{"formula": "Ba3 O7 Ti2", "sg": "Fmm2, No. 42", "case": "-1.5% uniaxial strain along [010]", "xc": "GGA-PBEsol", "static dielectric constant": 41.8}
{"formula": "ScIn2AuO6", "sg": "P-1", "xc": "vdW-DF-cx", "cell volume per atom [Å3/atom]": 12.3}
{"formula": "C1 Hf1 Mo1 N2 Zr1", "sg": "Cmcm, No. 63", "xc": "PET-OMat-S (machine-learned potential)", "formation energy from the elements [eV per atom]": -1.04}
{"formula": "As2 In3", "sg": "R-3m, No. 166", "case": "on the lattice of Sc3As2", "xc": "r²SCAN", "average nearest-neighbour interatomic distance [Å]": 2.762, "avg. 1NN shell distance (In site) [Å]": 2.778}
{"formula": "Na3LiH4S4", "sg": "P1", "xc": "GGA-PBEsol", "cell volume per atom [Å3/atom]": 19.9}
{"formula": "Nb1 Pt2 Ru4 Ta1", "sg": "I4/mmm, No. 139", "xc": "SevenNet-l3i5 (machine-learned potential)", "formation energy from the elements [eV per atom]": -0.38}
{"formula": "CsScSe2", "sg": "R-3m", "case": "on the lattice of CsScS2", "xc": "vdW-DF", "calculated smallest valence-to-conduction band gap at the same k-point [eV]": 2.083}
{"formula": "Li2 Na1 Nb3 O6", "sg": "Cm, No. 8", "xc": "r²SCAN+rVV10", "cell volume per atom [Å3/atom]": 10.1}
{"formula": "CaZn3SeTe3", "sg": "R3m", "case": "+1.6% biaxial strain in the (0001) plane", "xc": "GGA-PBEsol", "cell volume per atom [Å3/atom]": 30.1}
{"formula": "K2NiF4-type Ba2ZrO4", "case": "at 6 GPa", "xc": "SOGGA", "remark": "without LO-TO splitting", "ω_max(Γ) [cm-1]": 582}
{"formula": "Hf1 N4 Nb1 Ti2", "sg": "Cmmm, No. 65", "xc": "GGA-PBEsol", "cell volume per atom [Å3/atom]": 10.2}
{"formula": "Ti2Ir", "sg": "I4/mmm", "xc": "r²SCAN", "formation energy from the elements [eV per atom]": -0.79}